Computed values

At the DFT (LDA) level, the monoclinic Ag3 Ga2 Zn3(0 1 0) surface [C2/m] (8.5 Å thin film) (remark: doubtful) shows a density of states within about 0.2 eV of the Fermi level of 0.243 states/eV per atom.
At the DFT-r2SCAN level, a (110) film of Ba3Ag5 (about 9 Å thick) shows a density of states within about 0.2 eV of the Fermi level of 0.555 states/eV per atom.